Crystal	Symmetry	Method	Result
In3Al2P4Bi	#160	PBEsol	arithmetic mean of the Voigt and Reuss shear moduli 29.27 GPa; polycrystalline Young's modulus (Hill) 75.99 GPa; second-order elastic constant C11 106.1 GPa; second-order elastic constant C12 46.09 GPa; second-order elastic constant C13 35.45 GPa; second-order elastic constant C33 119.0 GPa
yavapaiite-type BaGeP2O8	C2/m	MACE-MPA-0 (machine-learned potential)	enthalpy of formation -2.52 eV/atom